When MgSnS<sub>2</sub> (I-42d) is calculated with r2SCAN, the theoretical minimum direct band gap is 1.522 eV.
We ran M06 on NaAgCdSeS (P3m1) and found that its theoretical minimum direct band gap is 1.529 eV.